Computed values

Tl2ReCl6 (Fm-3m), Zn substituting for Tl, 1 in 8 by DD-RSH-CAM (remark: not the ground state) → net spin magnetization integrated over the cell 5 μ_B, largest atomic spin magnetic moment 0.933 μ_B
ordered Mg₀.₅Cd₀.₅Se₀.₇₅Te₀.₂₅ (R3m, rhombohedral), Bi_Te defect, site fraction 1/4 by DFT (r2SCAN) (remark: doubtful: the moment doesn't fit the electron count, so bands are partly filled on this k-mesh) → net spin magnetization integrated over the cell 0.778 μ_B, largest atomic spin magnetic moment 0.238 μ_B
ZrS3 (P21/m), Rh substituting for Zr, 1 in 8 by DFT-PBEsol → net spin magnetization integrated over the cell 0.999 μ_B, largest atomic spin magnetic moment 0.204 μ_B
L12 FePd3 (Pm-3m), Ru substituting for Pd, 1 in 24 by DFT (r2SCAN) (remark: doubtful) → net spin magnetization integrated over the cell 36.54 μ_B
Al2BAs3 (Imm2), Se substituting for As (next to 2 Al and 2 B), 1 in 27 by DFT (LDA) (remark: doubtful: the moment doesn't fit the electron count, so bands are partly filled on this k-mesh) → net spin magnetization integrated over the cell 0.697 μ_B, largest atomic spin magnetic moment 0.408 μ_B
TiVO₄ (P2₁/m, monoclinic), Br_O defect (site 4 of 4), site fraction 1/16 by DFT-PBEsol → net spin magnetization integrated over the cell 5 μ_B, largest atomic spin magnetic moment 1.125 μ_B
Bi₂Si₃O₉ (P6₃/m, hexagonal), Au_Si defect, site fraction 1/6 by DFT (r2SCAN) → net spin magnetization integrated over the cell 1 μ_B, largest atomic spin magnetic moment 0.294 μ_B
ZrSn₃S₈ (P3̄m1, trigonal), Br_S defect (site 4 of 4), site fraction 1/24 by r2SCAN+D3(BJ) (remark: doubtful: the moment doesn't fit the electron count, so bands are partly filled on this k-mesh) → net spin magnetization integrated over the cell 0.517 μ_B, largest atomic spin magnetic moment 0.045 μ_B
C₂NH₈Br (P2₁/m, monoclinic), Se_Br defect, site fraction 1/4 by r2SCAN+D3(BJ) → net spin magnetization integrated over the cell 1 μ_B, largest atomic spin magnetic moment 0.505 μ_B
monoclinic lanthanum orthoniobate, Fe_Nb defect, site fraction 1/4 by DFT (r2SCAN) → net spin magnetization integrated over the cell 3 μ_B, largest atomic spin magnetic moment 2.202 μ_B
scandium sesquiselenide (Sc₂Se₃) (C2/c, monoclinic), Ti_Sc defect (site 1 of 2), site fraction 1/12 by DFT-PBEsol (remark: doubtful) → net spin magnetization integrated over the cell 0.111 μ_B, largest atomic spin magnetic moment 0.065 μ_B
CsScTl₂Cl₆ (R3, rhombohedral), neutral V_Cl defect (site 2 of 2), 30-atom supercell by DFT-PBEsol → net spin magnetization integrated over the cell 1 μ_B, largest atomic spin magnetic moment 0.226 μ_B
wurtzite-stannite Cu₂MnGeSe₄, neutral Fᵢ defect, 32-atom supercell by r2SCAN+rVV10 → net spin magnetization integrated over the cell 19 μ_B, largest atomic spin magnetic moment 4.359 μ_B
Rb₂LiTiCl₆ (P3̄m1, trigonal), neutral Tiᵢ defect, 30-atom supercell by DFT-PBEsol → net spin magnetization integrated over the cell 5 μ_B, largest atomic spin magnetic moment 1.208 μ_B
M′-samarium orthotantalate, Ti_Ta defect, site fraction 1/4 by DFT-PBEsol → net spin magnetization integrated over the cell 19 μ_B, largest atomic spin magnetic moment 4.858 μ_B
MgBi₂Te₄, Sn_Bi defect in a sheet, site fraction 1/8 by r2SCAN+rVV10 (remark: doubtful: the moment doesn't fit the electron count, so bands are partly filled on this k-mesh) → net spin magnetization integrated over the cell 0.552 μ_B, largest atomic spin magnetic moment 0.080 μ_B
Ta2VO6 (P-31m), neutral V interstitial, 27-atom cell by BLYP → net spin magnetization integrated over the cell 10 μ_B, largest atomic spin magnetic moment 2.349 μ_B
Bi₄V₂O₁₁ (P1̄, triclinic), Zr_Bi defect (site 2 of 2), site fraction 1/8 by DFT-PBEsol → net spin magnetization integrated over the cell 1 μ_B, largest atomic spin magnetic moment 0.220 μ_B
Te₄O₉ (R3̄, rhombohedral), I_Te defect (6-fold site), site fraction 1/8 by EV93 → net spin magnetization integrated over the cell 0.994 μ_B, largest atomic spin magnetic moment 0.146 μ_B
SrMoGeO₅ (C2/c, monoclinic), neutral V_Ge defect, 32-atom supercell by DFT (r2SCAN) (remark: doubtful: the moment doesn't fit the electron count, so bands are partly filled on this k-mesh) → net spin magnetization integrated over the cell 1.333 μ_B, largest atomic spin magnetic moment 0.347 μ_B
ordered Mg₀.₅Cd₀.₂₅Zn₀.₂₅O (Pm, monoclinic), neutral V_Cd defect (site 2 of 2), 32-atom supercell by r2SCAN+D3(BJ) → net spin magnetization integrated over the cell 1.996 μ_B, largest atomic spin magnetic moment 0.510 μ_B
Sc₃In₂GaN₆ (Amm2, orthorhombic), neutral V_Sc defect (site 3 of 3), 24-atom supercell by hybrid DFT (HSE06) (remark: doubtful) → net spin magnetization integrated over the cell 2.999 μ_B, largest atomic spin magnetic moment 0.475 μ_B
GaNbO4 (C2/m), Zn substituting for Ga, 16.7% Zn by DFT-PBEsol → net spin magnetization integrated over the cell 1 μ_B, largest atomic spin magnetic moment 0.202 μ_B
MnVP₂O₈F₂ (P1̄, triclinic), neutral Oᵢ defect, 28-atom supercell by DFT-PBEsol → net spin magnetization integrated over the cell 8 μ_B, largest atomic spin magnetic moment 3.259 μ_B
Y₃Sc₄N₇ (Immm, orthorhombic), C_N defect (site 3 of 4), site fraction 1/14 by r2SCAN+D3(BJ) → net spin magnetization integrated over the cell 1 μ_B, largest atomic spin magnetic moment 0.512 μ_B
lithium hexafluoroplumbate(IV) (Li₂PbF₆) (R3, rhombohedral), Mn_Li defect (site 1 of 2), site fraction 1/8 by DFT (r2SCAN) → net spin magnetization integrated over the cell 5.926 μ_B, largest atomic spin magnetic moment 3.899 μ_B
MnZn3Te4 (P-42m), Bi substituting for Te, 1 in 16 by DFT-PBEsol → net spin magnetization integrated over the cell 1 μ_B, largest atomic spin magnetic moment 4.205 μ_B
U2N2S (P-3m1), neutral U vacancy, 30-atom cell by hybrid DFT (HSE06) → net spin magnetization integrated over the cell 18 μ_B, largest atomic spin magnetic moment 1.577 μ_B
CoPtPdCu (P4mm, tetragonal), Ni_Co defect, site fraction 1/8 by r2SCAN+rVV10 (remark: doubtful) → net spin magnetization integrated over the cell 20.44 μ_B
dialuminum trisulfide (Al₂S₃) (C2/m, monoclinic), neutral V_Al defect (6-fold site), 60-atom supercell by DFT (LDA) (remark: doubtful: the moment doesn't fit the electron count, so bands are partly filled on this k-mesh) → net spin magnetization integrated over the cell 2.127 μ_B, largest atomic spin magnetic moment 0.286 μ_B
CuAu-ordered CuInS2 (P-4m2), Au substituting for In, 1 in 8 by hybrid DFT (HSE06) (remark: doubtful) → net spin magnetization integrated over the cell 0.250 μ_B, largest atomic spin magnetic moment 0.032 μ_B
Ba2ZrGeO6 (Fm-3m), neutral Ge vacancy, 40-atom cell by DFT-PBEsol (remark: doubtful: the moment doesn't fit the electron count, so bands are partly filled on this k-mesh) → net spin magnetization integrated over the cell 3.333 μ_B, largest atomic spin magnetic moment 0.454 μ_B